Simulation summary

- HfO2 in Pbcn, No. 60: DFT-r2SCAN crystallographic density Dx 9.51 g/cc, decomposition energy ΔEd (compound minus competing phases) 27 meV/atom, cohesive energy per atom 7.79 eV per atom [experiment: HfO2 (monoclinic, P21/c): cohesive energy 7.81 eV per atom (atomization enthalpy at 298 K, thermochemical cycle); HfO2 (tetragonal, P42/nmc): density 10 g/cm³]
- gaudefroyite (Ca4Mn3O15B3C): r2SCAN+U r2SCAN+U BTE phonon MFP at 50% thermal conductivity accumulation at room temperature 28.1 nm, 4-phonon to total scattering rate ratio τ_4ph⁻¹/τ_tot⁻¹ for heat-carrying modes (phonon BTE, r2SCAN+U, 300 K) 11.7 %
- CdMgCs2Br6 in Fm-3m, No. 225: r2SCAN+rVV10 atomic volume 31.8 Å3/atom
- Sc3N2Se in P63/mmc, No. 194: DFT-r2SCAN atomic volume 13.9 Å3/atom